{"compound": "Bi3Hf4Sb5", "space_group": "No. 42", "method": "r²SCAN", "mean Bi–neighbor distance (5 nearest neighbors) [angstrom]": 3.078}